DFT results

r²SCAN gives the (101) face of AlPd5Ge (space group P4/mmm, No. 123) (remark: on (101), nearest to Pd) a r²SCAN barrier height ΔE‡ for dissociating adsorbed H2S of 0.26 eV, a r2SCAN TS energy for H2S dissociation relative to the gas-phase molecule and clean surface of -0.56 eV and a r²SCAN co-adsorption energy of adjacent H2S fragments of -1.07 eV.

r²SCAN gives the (101) face of GaPd2Dy (space group Pnma, No. 62) (remark: on (101), S next to Dy, H to Pd) a r²SCAN barrier height ΔE‡ for dissociating adsorbed H2S of 0.03 eV and a r2SCAN TS energy for H2S dissociation relative to the gas-phase molecule and clean surface of -0.843 eV.